* La₂MgZnTe₅ (space group #36), N_Te, 4a position with (x, y, z) = (0, 0.29, 0.02): r2SCAN+rVV10 with HSE06 band edges (remark: further charges may be stable) E(-/+) - E_VBM 0.07 eV, E_CBM - E(-/+) 1.31 eV
* LaRhSi (space group P213), (111) surface, ending in Rh over 3 Si and, on the other side, ending in La over Si: r²SCAN mean surface excess energy per unit area 1.45 J m⁻², half the trace of the mean surface stress tensor (tensile positive) 1.1 N/m
* YZr₂N₃ (space group #139), (101) surface plane, outermost layer Y, subsurface N: r²SCAN work function Φ 3.2 eV
* Bi5Ru2O12 (space group C2/m): r²SCAN volume 14 Å³ per atom
* ordered Sn₀.₁₂₅Ge₀.₈₇₅ (space group #215), (100) surface plane, outermost layer SnGe, subsurface 2 Ge: r²SCAN work function Φ 4.6 eV
* Ti₀.₇₅Fe₂.₂₅AlC (space group #221), random alloy: r²SCAN average sphere-integrated spin moment magnitude per Fe atom 2.20 Bohr magnetons, average sphere-integrated spin moment magnitude per Ti atom 0.08 Bohr magnetons
* Er₃CuSiS₇ (space group #173), (11-20) surface plane, outermost layer Er (out of ErS), subsurface Er, S (out of ErS) and 2 S, from the bulk band edges: HSE (remark: 4f levels left out) ionization energy 4.8 eV
* Ti2Rh2SbAs (space group Pm), S on As's site, site 1b at 0.12 0.5 0.87: r2SCAN with HSE06 band edges E(0/+) - E_VBM 1.48 eV, E_CBM - E(0/+) 0.01 eV
* Nb₅Si₃B (space group #193), B and Si on each other's sites, charge: 0: r²SCAN ΔE for site exchange of a nearby atom pair 2.80 eV
* SnGeS₃ (space group #14), Sᵢ, growth conditions giving the lowest defect formation energy: r2SCAN+rVV10 with HSE06 band edges defect formation energy E^f for a mid-gap Fermi level 0.95 eV
* Na₂PdO₃ (space group #12), (10-1) surface plane, outermost layer O, subsurface Na₂PdO: r²SCAN energy of occupied surface states above the valence band maximum 0.35 eV, lowest empty surface level below the bottom of the conduction band 0.57 eV, isotropic part of the surface stress tensor (positive for tension) 0.8 N/m
* YBi(PO₄)₂ (space group #119), Sn_Bi: DD-RSH-CAM E(-/+) - E_VBM 3.51 eV, E_CBM - E(-/+) 4.15 eV
* La₂InGe₂ (space group #127), (110) surface plane, outermost layer half a plane of In, subsurface La: r²SCAN shift of the outer In atoms toward the vacuum, relative to the slab midplane -0.35 Å
* YBiSe3 (space group P21/m), Sn on Bi's site: r2SCAN+rVV10 with HSE06 band edges E(-/0) - E_VBM 0.91 eV, E_CBM - E(-/0) 1.00 eV
* ordered In₀.₅Al₀.₅N (space group #26), (010) surface plane, outermost layer InN, subsurface Al, from the bulk band edges: HSE electron affinity χ 3.4 eV
* CuSeF (space group #12): r2SCAN+rVV10 calculated VBM–CBM gap 0.0 eV
* Cu₂Al₂Te₃Se (space group #5), Cu_Al, growth conditions giving the lowest defect formation energy: r2SCAN+rVV10 with HSE06 band edges (remark: further charges may be stable) ΔEf(q = -2) with the Fermi energy at the VBM 2.22 eV
* BaSc₂Te₄ (space group #62), I_Te, 4c position, (x, y, z) = (0.3, 0.25, 0.85), growth chemical potentials minimizing the defect's E_form: r2SCAN+rVV10 with HSE06 band edges defect formation energy E^f for a mid-gap Fermi level 0.12 eV
* SrCu₂O₄ (space group #88), Er_Sr: r2SCAN with HSE06 band edges (remark: further charges may be stable) unpaired electron count excluding 4f shells at charge +1 0.00, unpaired electron count excluding 4f shells at charge 0 1
* sphalerite zinc telluride, Cl_Te: HSE (remark: the host may rearrange around Cl_Te(-1)) E(-/+) - E_VBM 1.80 eV, E_CBM - E(-/+) 0.44 eV
* SrCa₈As₆ (space group #148), V_Sr, growth conditions giving the lowest defect formation energy: r2SCAN+rVV10 with HSE06 band edges ΔEf(q = 0) with the Fermi energy at the VBM 2.44 eV, ΔEf(q = -1) with the Fermi energy at the VBM 2.48 eV, ΔEf(q = -2) with the Fermi energy at the VBM 2.64 eV
* delafossite copper scandium oxide (space group #166), F_O: r2SCAN with HSE06 band edges ZPL position for hole capture by a center of charge 0 2.64 eV, relaxation energy E_rel (hole capture, initial charge 0) 0.85 eV, mean phonon energy ħω for hole capture at q = 0 41 meV, classical barrier ΔEb for non-radiative hole capture in the 0 charge state 0.95 eV, vertical emission energy for radiative hole capture by the 0 state 1.79 eV, emission linewidth at 300 K for hole capture by the 0 charge state 0.54 eV
* Sr₂InTaO₆ (space group #12), Sr_In, growth conditions giving the lowest defect formation energy: r2SCAN with HSE06 band edges ΔEf(q = +1) with the Fermi energy at the VBM 1.77 eV, ΔEf(q = 0) with the Fermi energy at the VBM 2.04 eV, ΔEf(q = -1) with the Fermi energy at the VBM 3.14 eV
* Bi₃In₅S₁₂ (space group #12), V_S, Wyckoff 4i, x = 0.19, y = 0, z = 0.35, growth conditions giving the defect its lowest formation energy: r2SCAN with HSE06 band edges (remark: further charges may be stable) defect formation energy E^f for a mid-gap Fermi level -0.21 eV
* C₁₇H₁₆N₂ (space group #2), V_C, Wyckoff site 2i, x = 0.15, y = 0.85, z = 0.67: HSE E(-/0) - E_VBM 3.41 eV, E_CBM - E(-/0) 0.17 eV
* Zr₃Ru₄In (space group #166), (01-12) surface plane, outermost layer half a plane of Ru, subsurface ZrIn, 2 Ru and 2 Zr: r²SCAN work function Φ 4.1 eV
* RbZn2(HPO4)(PO4) (space group P-1), In on Zn's site, site 2i at 0.31 0.39 0.89, in the growth that favours it most: r2SCAN with HSE06 band edges ΔEf(q = +1) with the Fermi energy at the VBM -1.84 eV, ΔEf(q = 0) with the Fermi energy at the VBM 2.33 eV, ΔEf(q = -1) with the Fermi energy at the VBM 6.19 eV
* CoAl2O4 (space group Fd-3m), (100) surface, ending in half a plane of Co over 2 O: r2SCAN+U specific surface energy 1.7 J m⁻²
* LaSe₃ (space group #63): r2SCAN+rVV10 layer exfoliation energy 21.7 meV Å⁻², energy cost per atom of exfoliating a layer 44 meV/atom, single-layer electronic density of states at the Fermi energy 0.18 per eV per atom, work function W of the 2D sheet 5.97 eV, monolayer thickness between outermost atomic centers 9.06 Å
* Yb₂O₂(CN₂) (space group #164), (01-11) surface plane, outermost layer O, subsurface N: r²SCAN specific surface energy 0.8 J m⁻²
* terbium disilicate (space group #2), (01-1) surface plane, outermost layer O, subsurface TbO₂: r²SCAN (remark: 4f levels left out) energy of occupied surface states above the valence band maximum 0.39 eV, lowest empty surface level below the bottom of the conduction band 0.63 eV, isotropic part of the surface stress tensor (positive for tension) 0.9 N/m
* monoclinic gallia, F_O-S_O pair: r²SCAN metastable E(3+/4+) - E_VBM -0.44 eV, metastable E(2+/3+) - E_VBM 0.66 eV, metastable E(+/2+) - E_VBM -0.01 eV